Calculated properties

r2SCAN run on amorphous Si58La25Al17 oxynitride with 45% N (remark: a learned potential made the glass) finished: static dielectric constant = 13.320
r2SCAN run on amorphous Si52Al48 oxynitride with 8% N (remark: a learned potential made the glass) finished: static dielectric constant = 6.353
r2SCAN run on amorphous silicon calcium oxynitride (Si0.91Ca0.09O0.674N0.824) (remark: a learned potential made the glass) finished: static dielectric constant = 7.594
r2SCAN run on amorphous Sn0.63Zn0.32Zr0.05O1.68 (remark: a learned potential made the glass) finished: static dielectric constant = 14.133
r2SCAN run on amorphous silicon aluminum oxynitride (Si0.94Al0.06O0.207N1.175) (remark: a learned potential made the glass) finished: static dielectric constant = 7.612
r2SCAN run on amorphous Zr0.91Y0.09O1.96 (remark: a learned potential made the glass) finished: static dielectric constant = 25.690
r2SCAN run on amorphous Se0.69As0.17Ge0.14 (remark: a learned potential made the glass) finished: static dielectric constant = 8.550
r2SCAN run on amorphous Se0.51Te0.36Ge0.13 (remark: a learned potential made the glass) finished: static dielectric constant = 14.631
r2SCAN run on amorphous Si82C13H5 at 2.336 g/cm³ (remark: a learned potential made the glass) finished: static dielectric constant = 15.728
r2SCAN run on amorphous silicon strontium calcium aluminum oxynitride (Si0.57Sr0.2Ca0.15Al0.08O0.629N0.654) (remark: a learned potential made the glass) finished: static dielectric constant = 10.017
r2SCAN run on amorphous Sn0.73Ge0.15Zn0.12O1.88 (remark: a learned potential made the glass) finished: static dielectric constant = 14.995
r2SCAN run on amorphous Hf0.71Mg0.16Ti0.13O1.84 (remark: a learned potential made the glass) finished: static dielectric constant = 20.795
r2SCAN run on amorphous 30.9Al2O3·30.2SiO2·25.9HfO2·12.9Ta2O5 (remark: a learned potential made the glass) finished: static dielectric constant = 10.271
r2SCAN run on amorphous Ge33Sb17S28Te22 (remark: a learned potential made the glass) finished: static dielectric constant = 24.451
r2SCAN run on amorphous Se0.66Sb0.24Ge0.1 (remark: a learned potential made the glass) finished: static dielectric constant = 17.664
r²SCAN+rVV10 run on amorphous Te0.4Se0.37Ge0.23 (remark: a learned potential made the glass) finished: static dielectric constant = 15.2
r2SCAN run on amorphous Ta68Hf18Y14 oxide (remark: a learned potential made the glass) finished: static dielectric constant = 17.690
r2SCAN run on amorphous Si0.32Al0.31B0.31Zr0.06O1.69 (remark: a learned potential made the glass) finished: static dielectric constant = 5.761
r2SCAN run on amorphous Si-N (24 at.% N, balance Si, ρ = 2.488 g/cm³) (remark: a learned potential made the glass) finished: static dielectric constant = 16.066
r2SCAN run on amorphous In62Si23Ga15 oxide (remark: a learned potential made the glass) finished: static dielectric constant = 11.957
r2SCAN run on amorphous Al0.43Zr0.29Hf0.28O1.78 (remark: a learned potential made the glass) finished: static dielectric constant = 14.385
r2SCAN run on amorphous Se0.67Ge0.16Si0.11P0.06 (remark: a learned potential made the glass) finished: static dielectric constant = 6.975
r2SCAN run on amorphous Sb0.31Te0.31Se0.3Ge0.08 (remark: a learned potential made the glass) finished: static dielectric constant = 33.371
r2SCAN run on amorphous Al40Si30Mg23P7 oxide (remark: a learned potential made the glass) finished: static dielectric constant = 6.745